ωB97X-D3(BJ) run on encounter complex for gas-phase conversion of Rh(CH₂CHCH₂)(CO)₂ and Ga(CH₃)₃ into Rh(CH₃)(CO)₂ and Ga(CH₂CHCH₂)(CH₃)₂ by ligand exchange, 2S+1 = 1 finished: Ga–C distance (bond formed in the reaction) = 3.43 Å, Mayer bond order for the gallium–carbon bond established in the course of the reaction = 0.00